tetragonal Pt2FeMg (P4/mmm, No. 123), +1% biaxial strain in the (001) plane
functional: PBEsol
net magnetization: 0.87 μB/atom

cubic AlCuNiIr (F-43m, No. 216), on the lattice of IrPtCuAl
functional: HSEsol
net magnetization: 0.12 μB/atom

TaNbCo4Al6 (I4/mmm), on the lattice of TaNbRh4Al6
functional: PBEsol
net magnetization: 0.05 μB/atom

rhombohedral Cu3Zr2Si (R-3m, No. 166), on the lattice of Zr2Rh3Si
functional: PBEsol+SOC
remark: doubtful: a missing or small moment may come from starting with too little spin, or none
net magnetization: 0.00 μB/atom

orthorhombic Al2AgCuCo4 (Cmmm, No. 65)
functional: WC
net magnetization: 0.55 μB/atom

tetragonal AuV (P4/nmm, No. 129), at 16 GPa
functional: rSCAN
net magnetization: 0.44 μB/atom

Fe2Pd (Fd-3m)
functional: PBEsol
net magnetization: 1.62 μB/atom

tetragonal Al2ZnCr (I-4m2, No. 119), on the lattice of WZnAl2
functional: HISS
net magnetization: 0.73 μB/atom